Simulation summary

With PET-OMAD-S (machine-learned potential), we obtain for Mg6S3Se2Te (Cm) an isotropic shear modulus μ (Hill approximation) of 14.72 GPa and an E_VRH of 40.04 GPa. With r2SCAN+rVV10, we obtain for HfZrAlN3 (P3m1) (remark: doubtful: it includes the strain energy of another functional's geometry) a formation energy of -1.77 eV/atom. With r2SCAN meta-GGA, we obtain for cerium vanadate (CeVO4) (I4_1/amd) a magnetization M of 0.17 μB/atom. With PET-OMAD-S+D3(BJ) (machine-learned potential), we obtain for ordered CsSnCl1.5Br1.5 (P4mm) a formation energy of -1.51 eV/atom. With DFT (PBE), we obtain for ordered In0.8Ga0.2P0.4As0.6 (Imm2) (+3% biaxial strain in the (100) plane) an a of 4.179 angstrom, a unit-cell edge length b of 4.377 angstrom, a lattice parameter c of 30.97 angstrom, a ρ of 4.782 g/cm3, a mean nearest-neighbor separation of 2.611 angstrom and a shortest In nearest-neighbour distance of 2.607 angstrom. With DFT (PBEsol), we obtain for rutile tin dioxide (-1% uniaxial strain along [001]) (remark: without LO-TO splitting) a highest Γ-point phonon frequency of 736 cm-1. Experimentally, unstrained SnO2 (rutile, P42/mnm) has a highest zone-centre phonon of 776 cm⁻¹ (single crystal, B2g, Raman). With EAM (force field), we obtain for AgCuAl2 (P-6m2) (remark: doubtful: it relaxed to a cell whose proportions differ from the given one's by over 8%; without LO-TO splitting) a highest Γ-point phonon frequency of 275 cm-1. Calculations on a 2D sheet of PbHfNP with DFT (PBEsol) yield an average DOS within approximately ±0.2 eV of the Fermi level of 0.329 states/eV per atom. With DFT (PBE), we obtain for Fe2Pt3Ni3 (Cmmm) (at 20 GPa) an average DOS within approximately ±0.2 eV of the Fermi level of 0.806 states/eV per atom, a spin polarisation near the Fermi level of -52.52 % and a maximum local spin moment of 2.978 Bohr magnetons. With PET-MAD-S 1.6 (machine-learned potential), we obtain for ordered Sn0.25Si1.25Ge0.5C (P3m1) a lowest Γ-point phonon frequency excluding acoustic modes (imaginary reported as negative) of 59.66 cm-1. With GFN1-xTB (tight binding), we obtain for ordered W0.75Mo0.25SSe (Cm) (+1.5% shear strain between [001] and [010]) a theoretical E_gap of 1.33 eV. Calculations on tetragonal dimanganese antimonide (P4/nmm) (-2.4% biaxial strain in the (001) plane) with DFT (PBEsol) yield a magnetization M of 0.00 μB/atom. In the lab, unstrained Mn2Sb (tetragonal, P4/nmm) shows a saturation moment per atom of 0.627 μB.